cubic gallium monoarsenide (F-43m), As-site O at the Ga core of the vacancy-type Frank partial dislocation, b = 1/3⟨111⟩, line direction ⟨110⟩, stacking fault on (111), lowest-energy core structure found, one defect per 16.0 Å of dislocation line by DFT-r2SCAN (remark: not checked against measurements) => charge transition level ε(+1/-1) in the bulk, relative to the VBM 0.72 eV